Calculated properties

La7Pd3 [P63mc]; DFT (r2SCAN) (remark: without LO-TO splitting); highest-frequency Γ mode without LO–TO splitting: 125 cm⁻¹
Ag2Ga2GeO6 [C2/m]; DFT (r2SCAN) (remark: without LO-TO splitting); highest-frequency Γ mode without LO–TO splitting: 672 cm⁻¹
Se2S [P1]; r2SCAN+rVV10 (remark: without LO-TO splitting); highest-frequency Γ mode without LO–TO splitting: 362 cm⁻¹
WMo2Te2Se4 [P3m1]; r2SCAN+rVV10 (remark: without LO-TO splitting); highest-frequency Γ mode without LO–TO splitting: 347 cm⁻¹
Al5Bi3S12 [Ia-3d]; DFT (r2SCAN) (remark: without LO-TO splitting); highest-frequency Γ mode without LO–TO splitting: 504 cm⁻¹
ScNbO4 [I41/a]; DFT (r2SCAN) (remark: without LO-TO splitting); highest-frequency Γ mode without LO–TO splitting: 792 cm⁻¹
P2Rb2Ti [Ibam]; r2SCAN+rVV10 (remark: without LO-TO splitting); highest-frequency Γ mode without LO–TO splitting: 424 cm⁻¹
Mg4NiO5 [C2/m]; r2SCAN+U (remark: without LO-TO splitting); highest-frequency Γ mode without LO–TO splitting: 602 cm⁻¹